Simulation summary

Formula  Symmetry  System  Theory  Remark  Transverse orbital magnetoresistance Δρ/ρ (averaged over three axes, with field times mean free path at 100 T nm) [%]  Transverse orbital magnetoresistance Δρ/ρ (averaged over three axes, with field times mean free path at 1000 T nm) [%]  Longitudinal orbital magnetoresistance Δρ/ρ (averaged over three axes, with field times mean free path at 100 T nm) [%]  Longitudinal orbital magnetoresistance Δρ/ρ (averaged over three axes, with field times mean free path at 1000 T nm) [%]
LuAgPb  P-62m  cell and coordinates from the r²SCAN meta-GGA  r²SCAN + Boltzmann transport with a constant mean free path  not checked against measurements  2.5  94  0.71  15
InTaS<sub>2</sub>  P-6m2  cell and coordinates from the r²SCAN meta-GGA  r²SCAN + Boltzmann transport with a constant mean free path  not checked against measurements  1.1  34  0.34  6.6